First-principles data

With DFT (r2SCAN), we obtain for CuRh2TbB2 [Cmmm, no. 65] (remark: 4f moments left out) a magnetic moment of 0.0 μB per atom. Calculations on CsCuCl3 [P6122] with r2SCAN+rVV10 (remark: the magnetic order is undecided) yield a magnetic moment of 0.2 μB per atom.